First-principles data

MoZn12 (Im-3)
functional: DFT (r2SCAN)
density: 7.41 g/cm³
energy above competing phases: 130 meV/atom
cohesive energy: 1.67 eV/atom
states at Fermi level: 0.22 per eV per atom